First-principles data

| compound | symmetry | system | functional | result |
|---|---|---|---|---|
| Hf1 O8 Ti3 | No. 21 | uniaxial [100] strain of +2.25% | PBEsol | elastic strain energy 2.888 meV/atom; tension-positive uniaxial stress 3.568 GPa |
| SnGe2Si2 | R3m | -1.2% biaxial strain in the (0001) plane | GFN1-xTB (tight binding) | elastic strain energy 2.309 meV/atom; average in-plane stress (tensile positive) -1.275 GPa |
| C | No. 166 | -3% (0001) biaxial strain, out-of-plane dimension fixed | rev-vdW-DF2 | elastic strain energy 66.59 meV/atom; average in-plane stress (tensile positive) -42.03 GPa |
| S2 W1 | - | two-dimensional crystal, uniaxially strained in-plane by +0.75%, normal to a shortest lattice vector | PBE | elastic strain energy 0.692 meV/atom; 2D uniaxial stress σ (positive in tension) 1.039 N/m |
| MgSnO3 | R32 | +1.2% uniaxial strain along [11-20] | rigid-ion Morse (force field) | elastic strain energy 0.988 meV/atom; tension-positive uniaxial stress 2.345 GPa |
| wurtzite InN | No. 186 | -1.5% axial strain along [0001] at fixed cross-section | AM05 | elastic strain energy 2.574 meV/atom; tension-positive uniaxial stress -3.316 GPa |
| Ba2 Hf1 O6 Pb1 | No. 123 | (001) biaxial strain, ε = +3% | LDA | elastic strain energy 26.77 meV/atom; average in-plane stress (tensile positive) 9.265 GPa |
| h-BN | No. 194 | +1.5% axial strain along [0001] at fixed cross-section | rev-vdW-DF2 | elastic strain energy 0.090 meV/atom; tension-positive uniaxial stress 0.493 GPa |